copper cadmium gallium sulfide (CuCdGaS$_3$) [Cm, #8], point defect $\mathrm{Mn_{Cu}}$; r2SCAN with HSE06 band edges (remark: further charges may be stable); unpaired electrons (charge +1) 5
CaGaO(BO3) [Ccc2], Mg on Ga's site; r2SCAN with HSE06 band edges (remark: further charges may be stable); unpaired electrons (charge 0) 1; unpaired electrons (charge -1) 0.00
Bi$_2$O$_2$(SeO$_4$) [Ccce, #68], point defect $\mathrm{La_{Bi}}$; r2SCAN with HSE06 band edges; unpaired electrons (charge +3) 1; unpaired electrons (charge +2) 0.00; unpaired electrons (charge +1) 1; unpaired electrons (charge 0) 0.00
calcium titanium oxide (Ca$_2$Ti$_3$O$_8$) [C2/m, #12], point defect $\mathrm{Va_{Ti}}$, 4h site at (0, 0.27, 0.5); r2SCAN with HSE06 band edges; unpaired electrons (charge +4) 2; unpaired electrons (charge +3) 1; unpaired electrons (charge +2) 0.00; unpaired electrons (charge -1) 1; unpaired electrons (charge -2) 0.00; unpaired electrons (charge -4) 0.00